Task: estimate the HISS result for a (010)-oriented Au2RbPSe4 surface [I222] (12.0 Å film).
Answer: electron affinity χ 3.2 eV

Task: estimate the LDA+U+SOC result for a (11-20)-oriented NiSrTeO6 surface [P312] (5.0 Å film).
Answer: electron affinity χ 7.1 eV

Task: estimate the r2SCAN+rVV10 result for an isolated sheet of ZnPbSeTe [P3m1] (1 layer) (remark: doubtful).
Answer: electron affinity χ 4.3 eV

Q: What does r2SCAN give for a (100)-oriented ordered Si0.5Sn0.5 surface [C2] (13.2 Å film, hydrogen-capped)?
A: The electron affinity χ is 3.5 eV.